Calculated properties

crystal & symmetry & system & functional & remark & result \\
\hline
zincblende GeSi & No. 216 & vanadium-for-Ge substitution, ordered cell, 1 × 10²⁰ defects per cm³, each with charge -1 and 2 unpaired electrons, no phonon scattering by free carriers & PBEsol (partly with r2SCAN force constants) + T-matrix and Boltzmann transport & the same calculation in r2SCAN missed its lab check on dopants that give free carriers; leaves out scattering by the defect's spin or reorientation; from a small supercell, whose images affect the defect strongly; the real, disordered material conducts heat much less well & reduction of the lattice thermal conductivity at 300 K 58 %; added thermal resistivity at 300 K 13 m K/kW \\
aluminum arsenide & - & B-for-Al substitution, neutral point defects, number density 1·10²⁰ cm⁻³ & PBEsol (partly with r2SCAN force constants) + T-matrix and Boltzmann transport & the same calculation in r2SCAN missed its lab check & reduction of the lattice thermal conductivity at 300 K 37 %; added thermal resistivity at 300 K 8.2 m K/kW \\
BN & F-43m & As on B's site, charge +2, no free-carrier scattering, 1e20 defects/cm³ & HSE06 (partly with r2SCAN force constants) + T-matrix and Boltzmann transport & the same calculation in r2SCAN missed its lab check on dopants that give free carriers; the defect's scattering is probably a little low; from a small supercell, whose images affect the defect strongly & reduction of the lattice thermal conductivity at 300 K 60 %; added thermal resistivity at 300 K 1.6 m K/kW \\
zinc-blende InP & F-43m & As on In's site, charge +2, no free-carrier scattering, 1e20 defects/cm³ & HSE06 (partly with r2SCAN force constants) + T-matrix and Boltzmann transport & the same calculation in r2SCAN missed its lab check on dopants that give free carriers; the defect's scattering is probably a little low & reduction of the lattice thermal conductivity at 300 K 50 %; added thermal resistivity at 300 K 14 m K/kW \\
wurtzite AlN & P63mc & O on N's site, charge -1, O relaxed off the site, no free-carrier scattering, 1e20 defects/cm³, averaged over directions & HSE06 (partly with r2SCAN force constants) + T-matrix and Boltzmann transport & the same calculation in r2SCAN missed its lab check on dopants that give free carriers; the defect's scattering is probably a little low & reduction of the lattice thermal conductivity at 300 K 66 %; added thermal resistivity at 300 K 5.8 m K/kW \\
bixbyite In2O3 & Ia-3 & Er on In's site, C2-symmetric In site, neutral, 1e20 defects/cm³ & r2SCAN + T-matrix and Boltzmann transport & this method missed its lab check & reduction of the lattice thermal conductivity at 300 K 4.4 %; added thermal resistivity at 300 K 3.5 m K/kW \\
α-aluminium oxide & - & As-for-Al substitution, q = -2, As relaxed off-site, no electron–phonon scattering, defect density 1e20 cm⁻³, isotropic average & HSE06 (partly with r2SCAN force constants) + T-matrix and Boltzmann transport & the same calculation in r2SCAN missed its lab check on dopants that give free carriers; the defect's scattering is probably a little low & reduction of the lattice thermal conductivity at 300 K 35 %; added thermal resistivity at 300 K 15 m K/kW \\
4H-silicon carbide & No. 186 & W-for-C substitution, 4H phase, hexagonal carbon site, charge state 0, W displaced on relaxation as in a vacancy-interstitial pair, defect density 1e20 cm^-3, averaged over crystal directions & PBEsol (partly with r2SCAN force constants) + T-matrix and Boltzmann transport & the same calculation in r2SCAN missed its lab check; from a small supercell, whose images affect the defect strongly & reduction of the lattice thermal conductivity at 300 K 78 %; added thermal resistivity at 300 K 8.2 m K/kW \\
zincblende boron arsenide & - & interstitial Al atom, 1E20 defects/cc, defect charge +1, free-carrier scattering off & PBEsol (partly with r2SCAN force constants) + T-matrix and Boltzmann transport & the same calculation in r2SCAN missed its lab check on dopants that give free carriers; rough, as its electronic state depends on the k-points; the force constants are rough & reduction of the lattice thermal conductivity at 300 K 90 %; added thermal resistivity at 300 K 7.1 m K/kW \\
gallium(III) phosphide & - & V_P, 1E20 defects/cc, defect charge +3, free-carrier scattering off & r2SCAN + T-matrix and Boltzmann transport & this method missed its lab check on dopants that give free carriers; the defect's scattering is probably a little low; a lower structure may have been missed; this charge state may not be the stable one & reduction of the lattice thermal conductivity at 300 K 74 %; added thermal resistivity at 300 K 27 m K/kW \\
zinc(II) oxide & - & Hf-for-Zn substitution, charge state +2, free-carrier scattering neglected, defect concentration 1 × 10²⁰ cm⁻³, directionally averaged & r2SCAN + T-matrix and Boltzmann transport & this method missed its lab check on dopants that give free carriers; the defect's scattering is probably a little low; the change in the bonds probably reaches beyond the atoms calculated & reduction of the lattice thermal conductivity at 300 K 48 %; added thermal resistivity at 300 K 19 m K/kW \\
beta-silicon nitride & - & H-for-N substitution, threefold-axis N site (2c), charge state 0, off-site H configuration, defect density 1 × 10^20 cm^-3, isotropic average & PBEsol (partly with r2SCAN force constants) + T-matrix and Boltzmann transport & the same calculation in r2SCAN missed its lab check; this method makes the pure crystal's conductivity far too high; a defect's relative effect may be much too large; rough, as an atom is too loosely held to be harmonic & reduction of the lattice thermal conductivity at 300 K 61 % \\
cubic diamond (carbon) & - & Nb at a substitutional site, defect density 1e20 cm-3, -1 charge state, 2 unpaired spins, electron-phonon scattering not included & r2SCAN + T-matrix and Boltzmann transport & this method missed its lab check on dopants that give free carriers; leaves out scattering by the defect's spin or reorientation & reduction of the lattice thermal conductivity at 300 K 80 %; added thermal resistivity at 300 K 1.7 m K/kW \\
magnesia & - & B-for-O substitution, 1E20 defects/cm3 of charge +3, B shifted off its lattice site (interstitial-like, adjacent vacancy), phonon scattering by carriers not included & r2SCAN + T-matrix and Boltzmann transport & this method missed its lab check on dopants that give free carriers; the defect's scattering is probably a little low & reduction of the lattice thermal conductivity at 300 K 36 %; added thermal resistivity at 300 K 10 m K/kW \\
gallium antimonide & - & Al-for-Ga substitution, neutral point defects, number density 1·10²⁰ cm⁻³ & HSE06 (partly with r2SCAN force constants) + T-matrix and Boltzmann transport & the same calculation in r2SCAN missed its lab check & reduction of the lattice thermal conductivity at 300 K 10 %; added thermal resistivity at 300 K 2.8 m K/kW \\
beta-Ga2O3 & C2/m & F on O's site, threefold (two octahedral Ga neighbors) O site, charge +1, no free-carrier scattering, 1e20 defects/cm³, averaged over directions & r2SCAN + T-matrix and Boltzmann transport & this method missed its lab check on dopants that give free carriers; the defect's scattering is probably a little low; probably a little high, from the phonon mesh & reduction of the lattice thermal conductivity at 300 K 5.8 %; added thermal resistivity at 300 K 3.3 m K/kW \\